- theta-Al2O3 in C2/m, F on O's site next to N on O's site, charge +1, spin 1/2, on the O site with 3 Al at a mean 1.83 Å and the O site with 3 Al at a mean 1.79 Å, about C1 symmetry, nucleus: Al with 4 O at 1.86 to 1.99 Å and 1 N at 1.88 Å, 1.88 Å from the atom with the most spin: HSE06 (remark: the sign means little, as η is near 1) aluminum-27 nuclear quadrupole coupling eQV_zz/h -12.0 MHz, η 0.96